Simulation summary

HfZrCu [P4/mmm], at the lattice parameters of HfTiCu by r2SCAN+rVV10 => density of states N(E) averaged over approximately E<sub>F</sub> ± 0.2 eV 0.460 states/eV per atom
Mg<sub>4</sub>ZnCu<sub>3</sub> [P4/mmm] by DFT-r2SCAN => mean atomic volume 15.7 Å³/atom
Sc2AsSe [P63/mmc], on the lattice of Sc2AsTe by rev-vdW-DF2 => density of states N(E) averaged over approximately E<sub>F</sub> ± 0.2 eV 0.582 states/eV per atom
GeSi5C2 [Pmm2] by GFN1-xTB (tight binding) => lowest zone-center optical phonon frequency (negative if imaginary) 101.3 cm^-1